Computed values

We ran HISS+SOC on rhombohedral BiSbTe3 (space group R3m, no. 160) and found that its calculated E_g (direct) is 0.242 eV.

When orthorhombic C4H12Ge (space group Pnma, no. 62) (lattice parameters set to C4H12Si values) is calculated with HISS, the calculated E_g (direct) is 7.587 eV and the reciprocal of the direction-averaged inverse hole effective mass is 2.202 m₀.

When tetragonal BaCu2O2 (space group I4_1/amd, no. 141) ((001)-plane biaxial strain: +3%, cell clamped out of plane) is calculated with optB88-vdW, the calculated E_g (direct) is 1.562 eV.

When tetragonal K2NaLaF6 (space group I4/m, no. 87) ((001)-plane biaxial strain: +1.5%, cell clamped out of plane) is calculated with DFT (r2SCAN), the calculated E_g (direct) is 7.132 eV.